Crystal  Space group  Theory  Remark  Result
KScS2  P-3m1  rMS-RPBEl  -  formation energy from the elements -1.72 eV atom⁻¹
BaPdAu2  R-3m  DFT (r2SCAN)  doubtful  phonon-limited basal-plane resistivity at 300 K 18.14 micro-ohm cm; phonon-limited resistivity along the c axis at 300 K 137.8 micro-ohm cm; electron-phonon interaction constant lambda 0.589; electronic mean free path at T = 300 K 5.854 nm